First-principles data

Formula & Space group & Case & Method & Remark & Result \\
\hline
cubic yttrium(III) oxide & Ia$\bar{3}$ & (Ge$_{\mathrm{Y}}$–V$_{\mathrm{O}}$) defect complex, charge 0, spin 1/2, on the Y site with 6 O at a mean 2.28 Å, about C1 symmetry, nucleus: Y with 5 O at 2.16 to 2.35 Å, 3.68 Å from the atom with the most spin & r2SCAN on HSE06 geometries & this charge is never the stable one; the isotropic part lacks core polarization & ⁸⁹Y isotropic hyperfine coupling constant -11.5 MHz; ⁸⁹Y uniaxial hyperfine constant (A∥ − a$_{iso}$)/2 -2.29 MHz \\
HfO$_2$ on SiO$_2$ (both amorphous) & - & Si atom (bonded to 3 O at 1.59 to 1.61 Å and 1 F at 1.63 Å; bonded to the added F; 1.3 Å into the amorphous SiO2 from the interface) at an O vacancy with added 2 F (charge 0; 0.5 Å into the amorphous HfO2 from the interface) in a stack & HSE06 ΔSCF & atoms' shifts narrowly missed their lab check; one small model of the interface; includes a wider rearrangement of the stack; the frozen core made Si's shifts 12% too large in test molecules & Si 2p CLS vs. mean BE inside defect-free a-SiO$_2$ 0.93 eV \\
silicon–silicon bond cleavage of SiF$_3$–SiF$_3$ by F⁻ in water, modelling silicon & - & 3 further explicit waters, etchant at 1 mol/L, associative path & ωB97M-V/C-PCM//B3LYP-D4 & this method missed its lab check & relative Gibbs energy of the pre-reactive complex (25 °C, separated reactants as zero) 3.4 kJ mol⁻¹; Gibbs free energy of the first intermediate (adduct) relative to the separated reactants at 25 °C -56.2 kJ mol⁻¹; G$_{rel}$ of TS2 (Si–F forming, 3 × H transfer, 25 °C, zero at isolated reactants) -36.3 kJ mol⁻¹; Gibbs free energy of the second intermediate (adduct) relative to the separated reactants at 25 °C -84.7 kJ mol⁻¹; ΔG(TS3) vs. separated reactants, Si–Si bond breaking, T = 25 °C -38.6 kJ mol⁻¹; G$_{rel}$ of intermediate 3 (bond cleaved, new substituent on the central atom, 25 °C, zero at isolated reactants) -52.7 kJ mol⁻¹ \\
Ni & Fm-3m & free-standing 2.94 nm thick (100) film, 17 atomic layers, 300 K, current along [011] & r2SCAN on rescaled PBEsol geometries & not checked against measurements & width-normalized ballistic conductance at ΔE$_F$ = -0.2 eV 55.0 G₀/nm; width-normalized ballistic conductance at ΔE$_F$ = -0.1 eV 55.8 G₀/nm; width-normalized ballistic conductance at ΔE$_F$ = +0.1 eV 62.1 G₀/nm; width-normalized ballistic conductance at ΔE$_F$ = +0.2 eV 60.4 G₀/nm \\
amorphous gallium-zinc oxide (5:1 Ga:Zn) & - & O atom (bonded to 3 Ga; 3.03 Å from the defect) at an O vacancy holding one H (charge -1; as H on metal; the missing O was bonded to 3 Ga; nearest metals Ga at 1.5 Å, Ga at 1.5 Å, Ga at 1.8 Å, Ga at 3.3 Å and Ga at 3.5 Å) & LAK on r2SCAN geometries & such values missed their lab check; a learned potential made the glass; metals trap two of the electrons & NQCC C_Q for ¹⁷O 3.62 MHz \\
near-interface In vacancy at HfO$_2$ on In-terminated InAs(001) & - & 0.2 Å into the InAs from interface 2, the lower cation-terminated (001) face of InAs against HfO2, at a site bonded to 2 As + 3 O & HISS & one site in one model; includes a wider rearrangement of the stack; the carrier is trapped on other atoms nearby; the defect moves or rebonds away from this site; not converged with the cell's size; the same calculation in HSE06 missed its lab check & defect effective U parameter centered on charge state 0 -1.60 eV; defect effective U parameter centered on charge state -1 0.89 eV \\
a-SiO$_2$ with 2.1 OSiMe3/nm² and 2.1 OH/nm² & - & etch step (*O)3Si(OH) + HF(g) + HF(g) → (*O)2SiF(OH) + *OH + HF(g) (HF breaking the Si-O back bond, with a second HF as the proton's relay), at the Si that starts bonded to O at 1.60, O at 1.61, O at 1.62 and O at 1.65 Å, whose 1.60 Å bond breaks, 1.45 nm² cell & r2SCAN+rVV10 & one patch of a glass that a learned potential made; one site of one small amorphous model & outward dipole difference per cell, μ$_{final}$ − μ$_{initial}$, between the surfaces after and before the step, with any gaseous product desorbed 0.05 e Å \\
clean W(110) surface & - & O atom (bonded to 2 H, and to W of the surface) of intact adsorbed H2O, coverage 0.88 per nm² & PBEsol ΔSCF on r2SCAN+rVV10 geometries & its lab check passed, but had no case like this & BE(O 1s) relative to the Fermi edge with single-line experimental calibration 533.67 eV \\